First-principles data

Calculations on the Ga_Si defect coordinated to 1 Ge and 3 Si at site 1 in plane 3 of Si0.5Ge0.5/a-Ti0.50(Si,Ge)0.50 junction sample 13 with r2SCAN yield a ΔV (doped − undoped) of 0.0320 Å³, an energy retained once the dopant has been removed of 0.0010 eV and an unsigned residual change in volume following dopant removal of 0.13 Å³.
Calculations on Al substituting for Si in plane 2 (site 1, 4 Si neighbors) at the a-Ti0.50Si0.50/Si interface, sample 14 with r2SCAN yield a ΔV (doped − undoped) of -2.62 Å³, an energy retained once the dopant has been removed of 0.00011 eV and an unsigned residual change in volume following dopant removal of 0.10 Å³.
With r2SCAN, we obtain for the P_Si defect coordinated to 3 Ge and 1 Si at site 2 in plane 2 of Si0.5Ge0.5/a-Ti0.50(Si,Ge)0.50 junction sample 11 a ΔV (doped − undoped) of -0.573 Å³, an energy retained once the dopant has been removed of 0.0013 eV and an unsigned residual change in volume following dopant removal of 0.019 Å³.